We ran LAK on rhombohedral InNi5Sn2 [#160] (at 2 gigapascals) and found that its electronic density of states near the Fermi level (within about 0.2 eV) is 0.577 states/eV per atom.